Calculated properties

[r2SCAN+U] Mn4SnH2Si4B2O18 (P-1): band gap pressure coefficient = -8.5 meV/GPa, computed dE_g/d ln V = 0.99 eV, computed logarithmic volume derivative of the minimum direct bandgap = 0.23 eV, d(log moment)/d(log volume) = 0.05, K = 116 GPa
[r2SCAN] orthorhombic SrNi4As2 (Cmmm, orthorhombic): lightness (L*) = 79, CIE a* = -3, color parameter b* = 10, CIE 1976 a,b chroma = 11